Calculated properties

gallium zinc oxide (amorphous, 1 Ga per 2 Zn), Ga atom (neighbours O at 1.83, 1.89 and 1.93 Å; nearest metal Zn at 2.74 Å; 2.14 Å from the defect) with the most spin in its sphere at an O vacancy holding one H (charge 0; as H on metal; the missing O was bonded to 2 Ga and 1 Zn; nearest metals Zn at 1.7 Å, Ga at 2.1 Å, Ga at 2.1 Å, Ga at 3.4 Å and Zn at 3.4 Å); LAK on r2SCAN geometries (remark: not checked against measurements; a learned potential made the glass; it may ionize in a larger cell; the isotropic part lacks core polarization; this form is never the stable one in HSE06); a_iso for ⁶⁹Ga 3380 MHz; ⁶⁹Ga hyperfine tensor principal component with the smallest absolute value 3302 MHz; principal value of A(⁶⁹Ga) with the second-largest magnitude 3303 MHz; largest-magnitude principal value of the ⁶⁹Ga hyperfine tensor 3534 MHz
amorphous Ga2O3, Ga atom (neighbours O at 1.86, 1.88, 1.89 and 1.92 Å; nearest metal Ga at 2.99 Å; 3.99 Å from the defect) at an O vacancy with one H 3.0 Å away (charge 0; as H on metal; the missing O was bonded to 3 Ga; the metals nearest to the vacant site are Ga at 1.2 Å, Ga at 1.8 Å, Ga at 2.5 Å, Ga at 3.1 Å and Ga at 3.2 Å); LAK on r2SCAN geometries (remark: not checked against measurements; a learned potential made the glass; the isotropic part lacks core polarization; this form is never the stable one in HSE06); a_iso for ⁶⁹Ga 37.3 MHz; ⁶⁹Ga hyperfine tensor principal component with the smallest absolute value 35.0 MHz; principal value of A(⁶⁹Ga) with the second-largest magnitude 35.8 MHz; largest-magnitude principal value of the ⁶⁹Ga hyperfine tensor 41.1 MHz
amorphous In-Ga oxide (In:Ga = 1:2), Ga atom (neighbours O at 1.83, 1.83 and 1.91 Å; nearest metal Ga at 2.68 Å; 4.28 Å from the defect) with the most spin in its sphere at an O vacancy holding one H (charge 0; as H on metal; the missing O was bonded to 4 Ga; nearest metals Ga at 1.7 Å, Ga at 2.0 Å, Ga at 2.1 Å, Ga at 2.1 Å and Ga at 3.3 Å); HSE06 on r2SCAN geometries (remark: not checked against measurements; a learned potential made the glass; this method's Ga and In couplings were 30 to 70% too small in two measured radicals; the isotropic part lacks core polarization; this form is never the stable one in HSE06); a_iso for ⁶⁹Ga 1588 MHz; ⁶⁹Ga hyperfine tensor principal component with the smallest absolute value 1515 MHz; principal value of A(⁶⁹Ga) with the second-largest magnitude 1521 MHz; largest-magnitude principal value of the ⁶⁹Ga hyperfine tensor 1729 MHz
amorphous In-Ga-Zn oxide (In:Ga:Zn = 1:3:2), Ga atom (neighbours O at 1.84, 1.85, 1.86 and 1.92 Å; nearest metal Zn at 2.82 Å; 4.86 Å from the defect) at an O vacancy with one H 3.6 Å away (charge 0; as H on metal; the missing O was bonded to 1 Ga and 3 Zn; the metals nearest to the vacant site are Zn at 1.4 Å, Ga at 1.8 Å, Ga at 3.2 Å, Zn at 3.4 Å and Ga at 3.6 Å); DFT (r2SCAN) (remark: not checked against measurements; a learned potential made the glass; this method's Ga and In couplings were 30 to 70% too small in two measured radicals; the isotropic part lacks core polarization; this form is never the stable one in HSE06); a_iso for ⁶⁹Ga 77.4 MHz; ⁶⁹Ga hyperfine tensor principal component with the smallest absolute value 74.6 MHz; principal value of A(⁶⁹Ga) with the second-largest magnitude 74.7 MHz; largest-magnitude principal value of the ⁶⁹Ga hyperfine tensor 82.9 MHz
gallium zinc oxide (amorphous, 2 Ga per 1 Zn), Ga atom (neighbours O at 1.85, 1.88, 1.89, 1.97 and 2.04 Å; nearest metal Zn at 2.85 Å; 3.62 Å from the defect) at an O vacancy (charge +1; the missing O was bonded to 2 Ga and 1 Zn; nearest metals Ga at 1.6 Å, Zn at 1.8 Å, Ga at 3.1 Å, Zn at 3.3 Å and Ga at 3.5 Å); DFT (r2SCAN) (remark: not checked against measurements; a learned potential made the glass; this method's Ga and In couplings were 30 to 70% too small in two measured radicals; the isotropic part lacks core polarization; this form is never the stable one in HSE06); a_iso for ⁶⁹Ga 40.4 MHz; ⁶⁹Ga hyperfine tensor principal component with the smallest absolute value 38.4 MHz; principal value of A(⁶⁹Ga) with the second-largest magnitude 39.8 MHz; largest-magnitude principal value of the ⁶⁹Ga hyperfine tensor 43.0 MHz
indium gallium oxide (amorphous, 1 In per 1 Ga), Ga atom (neighbours O at 1.86, 1.90, 1.99 and 2.11 Å; nearest metal Ga at 2.92 Å; 1.92 Å from the defect) with the most spin in its sphere at an O vacancy with one H 3.1 Å away (charge 0; as H on metal; the missing O was bonded to 1 In and 2 Ga; the metals nearest to the vacant site are Ga at 1.9 Å, Ga at 2.2 Å, In at 2.2 Å, Ga at 2.6 Å and Ga at 3.5 Å); DFT (r2SCAN) (remark: not checked against measurements; a learned potential made the glass; it may ionize in a larger cell; this method's Ga and In couplings were 30 to 70% too small in two measured radicals; the isotropic part lacks core polarization; this form is never the stable one in HSE06); a_iso for ⁶⁹Ga 1880 MHz; ⁶⁹Ga hyperfine tensor principal component with the smallest absolute value 1823 MHz; principal value of A(⁶⁹Ga) with the second-largest magnitude 1826 MHz; largest-magnitude principal value of the ⁶⁹Ga hyperfine tensor 1990 MHz
amorphous InGaZnO4 of low density (4.75 g/cm³), Ga atom (neighbours O at 1.81, 1.86, 1.87 and 1.89 Å; nearest metal Zn at 2.94 Å; 4.55 Å from the defect) at an O vacancy holding one H (charge 0; as H on metal; the missing O was bonded to 2 In and 1 Zn; nearest metals In at 2.1 Å, Zn at 2.5 Å, In at 2.5 Å, Zn at 2.6 Å and Zn at 3.7 Å); DFT (r2SCAN) (remark: not checked against measurements; a learned potential made the glass; this method's Ga and In couplings were 30 to 70% too small in two measured radicals; the isotropic part lacks core polarization; this form is never the stable one in HSE06); a_iso for ⁶⁹Ga 84.5 MHz; ⁶⁹Ga hyperfine tensor principal component with the smallest absolute value 80.2 MHz; principal value of A(⁶⁹Ga) with the second-largest magnitude 80.6 MHz; largest-magnitude principal value of the ⁶⁹Ga hyperfine tensor 92.8 MHz
amorphous In-Ga oxide (In:Ga = 1:5), Ga atom (neighbours O at 1.87, 1.87, 2.07 and 2.12 Å; nearest metal Ga at 2.97 Å; 3.71 Å from the defect) with the most spin in its sphere at an O vacancy holding one H (charge 0; as H on metal; the missing O was bonded to 1 In and 2 Ga; nearest metals Ga at 1.8 Å, Ga at 2.2 Å, In at 2.2 Å, Ga at 2.9 Å and Ga at 3.3 Å); LAK on r2SCAN geometries (remark: not checked against measurements; a learned potential made the glass; it may ionize in a larger cell; the isotropic part lacks core polarization; this form is never the stable one in HSE06); a_iso for ⁶⁹Ga 2957 MHz; ⁶⁹Ga hyperfine tensor principal component with the smallest absolute value 2883 MHz; principal value of A(⁶⁹Ga) with the second-largest magnitude 2887 MHz; largest-magnitude principal value of the ⁶⁹Ga hyperfine tensor 3099 MHz
amorphous 2:3:1 indium-gallium-zinc oxide, Ga atom (neighbours O at 1.83, 1.84 and 1.90 Å; nearest metal Zn at 2.91 Å; 1.83 Å from the defect) with the most spin in its sphere at an O vacancy (charge +1; the missing O was bonded to 1 In and 2 Ga; nearest metals Ga at 1.8 Å, In at 2.0 Å, Ga at 2.2 Å, Zn at 3.0 Å and In at 3.2 Å); HSE06 on r2SCAN geometries (remark: not checked against measurements; a learned potential made the glass; this method's Ga and In couplings were 30 to 70% too small in two measured radicals; the isotropic part lacks core polarization; this form is never the stable one in HSE06); a_iso for ⁶⁹Ga 1282 MHz; ⁶⁹Ga hyperfine tensor principal component with the smallest absolute value 1213 MHz; principal value of A(⁶⁹Ga) with the second-largest magnitude 1218 MHz; largest-magnitude principal value of the ⁶⁹Ga hyperfine tensor 1414 MHz
gallium zinc oxide (amorphous, 5 Ga per 1 Zn), Ga atom (neighbours O at 1.86, 1.87, 1.89 and 1.94 Å; nearest metal Ga at 2.86 Å; 1.79 Å from the defect) at an O vacancy with one H 2.9 Å away (charge 0; as H on metal; the missing O was bonded to 3 Ga; the metals nearest to the vacant site are Ga at 1.7 Å, Ga at 1.8 Å, Ga at 2.2 Å, Ga at 3.4 Å and Ga at 3.4 Å); HSE06 on r2SCAN geometries (remark: not checked against measurements; a learned potential made the glass; this method's Ga and In couplings were 30 to 70% too small in two measured radicals; the isotropic part lacks core polarization; this form is never the stable one in HSE06); a_iso for ⁶⁹Ga 252 MHz; ⁶⁹Ga hyperfine tensor principal component with the smallest absolute value 221 MHz; principal value of A(⁶⁹Ga) with the second-largest magnitude 227 MHz; largest-magnitude principal value of the ⁶⁹Ga hyperfine tensor 310 MHz
amorphous 3:1:1 indium-gallium-zinc oxide, Ga atom (neighbours O at 1.85, 1.85 and 2.03 Å; nearest metal In at 3.17 Å; 3.23 Å from the defect) with the most spin in its sphere at an O vacancy holding one H (charge 0; as H on metal; the missing O was bonded to 2 In and 2 Zn; nearest metals Zn at 1.8 Å, In at 2.1 Å, Zn at 2.5 Å, In at 2.5 Å and Zn at 3.7 Å); LAK on r2SCAN geometries (remark: not checked against measurements; a learned potential made the glass; it may ionize in a larger cell; the isotropic part lacks core polarization; this form is never the stable one in HSE06); a_iso for ⁶⁹Ga 3847 MHz; ⁶⁹Ga hyperfine tensor principal component with the smallest absolute value 3766 MHz; principal value of A(⁶⁹Ga) with the second-largest magnitude 3767 MHz; largest-magnitude principal value of the ⁶⁹Ga hyperfine tensor 4007 MHz
gallium zinc oxide (amorphous, 1 Ga per 1 Zn), Ga atom (neighbours O at 1.84, 1.85, 1.85 and 1.89 Å; nearest metal Zn at 3.19 Å; 4.93 Å from the defect) at an O vacancy holding one H (charge 0; as H on metal; the missing O was bonded to 1 Ga and 3 Zn; nearest metals Zn at 1.8 Å, Zn at 1.9 Å, Ga at 1.9 Å, Ga at 2.9 Å and Zn at 3.0 Å); DFT (r2SCAN) (remark: not checked against measurements; a learned potential made the glass; it may ionize in a larger cell; this method's Ga and In couplings were 30 to 70% too small in two measured radicals; the isotropic part lacks core polarization; this form is never the stable one in HSE06); a_iso for ⁶⁹Ga 192 MHz; ⁶⁹Ga hyperfine tensor principal component with the smallest absolute value 188 MHz; principal value of A(⁶⁹Ga) with the second-largest magnitude 189 MHz; largest-magnitude principal value of the ⁶⁹Ga hyperfine tensor 199 MHz
amorphous 1:3:6 indium-gallium-zinc oxide, Ga atom (neighbours O at 1.88, 1.90 and 1.90 Å; H at 2.13 Å; nearest metal Zn at 2.72 Å; 1.7 Å from the defect) with the most spin in its sphere at an O vacancy with one H 2.3 Å away (charge 0; as H on metal; the missing O was bonded to 1 Ga and 2 Zn; the metals nearest to the vacant site are Ga at 1.7 Å, Zn at 1.8 Å, Zn at 2.2 Å, Zn at 2.6 Å and Ga at 3.2 Å); DFT (r2SCAN) (remark: not checked against measurements; a learned potential made the glass; this method's Ga and In couplings were 30 to 70% too small in two measured radicals; the isotropic part lacks core polarization; this form is never the stable one in HSE06); a_iso for ⁶⁹Ga 2286 MHz; ⁶⁹Ga hyperfine tensor principal component with the smallest absolute value 2221 MHz; principal value of A(⁶⁹Ga) with the second-largest magnitude 2223 MHz; largest-magnitude principal value of the ⁶⁹Ga hyperfine tensor 2415 MHz
amorphous In-Ga-Zn oxide (In:Ga:Zn = 1:1:2), Ga atom (neighbours O at 1.83, 1.83, 1.86 and 1.88 Å; nearest metal In at 3.18 Å; 7.27 Å from the defect) at an O vacancy (charge +1; the missing O was bonded to 2 Ga and 1 Zn; nearest metals Ga at 1.9 Å, Zn at 2.3 Å, Ga at 2.4 Å, Zn at 3.1 Å and Ga at 3.5 Å); LAK on r2SCAN geometries (remark: not checked against measurements; a learned potential made the glass; the isotropic part lacks core polarization; this form is never the stable one in HSE06); a_iso for ⁶⁹Ga 113 MHz; ⁶⁹Ga hyperfine tensor principal component with the smallest absolute value 107 MHz; principal value of A(⁶⁹Ga) with the second-largest magnitude 107 MHz; largest-magnitude principal value of the ⁶⁹Ga hyperfine tensor 124 MHz
amorphous 1:2:1 indium-gallium-zinc oxide, Ga atom (neighbours O at 1.78, 1.79 and 1.89 Å; nearest metal Zn at 2.73 Å; 1.83 Å from the defect) at an O vacancy with one H 3.8 Å away (charge 0; as H on metal; the missing O was bonded to 1 In and 2 Ga; the metals nearest to the vacant site are In at 1.5 Å, Ga at 1.8 Å, Zn at 2.3 Å, Ga at 2.8 Å and Zn at 3.7 Å); HSE06 on r2SCAN geometries (remark: not checked against measurements; a learned potential made the glass; this method's Ga and In couplings were 30 to 70% too small in two measured radicals; the isotropic part lacks core polarization; this form is never the stable one in HSE06); a_iso for ⁶⁹Ga 451 MHz; ⁶⁹Ga hyperfine tensor principal component with the smallest absolute value 400 MHz; principal value of A(⁶⁹Ga) with the second-largest magnitude 406 MHz; largest-magnitude principal value of the ⁶⁹Ga hyperfine tensor 546 MHz
amorphous 1:4:1 indium-gallium-zinc oxide, Ga atom (neighbours O at 1.87, 1.89 and 1.91 Å; nearest metal Zn at 3.00 Å; 3.12 Å from the defect) with the most spin in its sphere at an O vacancy holding one H (charge 0; as H on metal; the missing O was bonded to 3 Ga; nearest metals Ga at 1.8 Å, Ga at 2.1 Å, Ga at 2.3 Å, Zn at 2.8 Å and Ga at 3.1 Å); HSE06 on r2SCAN geometries (remark: not checked against measurements; a learned potential made the glass; this method's Ga and In couplings were 30 to 70% too small in two measured radicals; the isotropic part lacks core polarization; this form is never the stable one in HSE06); a_iso for ⁶⁹Ga 4409 MHz; ⁶⁹Ga hyperfine tensor principal component with the smallest absolute value 4326 MHz; principal value of A(⁶⁹Ga) with the second-largest magnitude 4327 MHz; largest-magnitude principal value of the ⁶⁹Ga hyperfine tensor 4572 MHz